Simulation summary

triclinic MnC4H2N8·6H2O [#2] was studied in r2SCAN+rVV10, where its elastic shear modulus equals 9 GPa and its Young modulus equals 23 GPa.